Calculated properties

| Formula | Symmetry | System | Method | Result |
|---|---|---|---|---|
| Cu2Al | Cmcm | (001) surface, 6.4 Å film | DFT (r2SCAN) | mean distance to the nearest neighbour 2.530 Å; distance between the film's outermost nuclei 4.435 Å; shortest distance between two atoms 2.524 Å |
| ordered Rb₀.₅K₀.₅MnCl₃ | Cmmm | - | DFT (LDA) | net magnetic moment 1.00 μB/atom |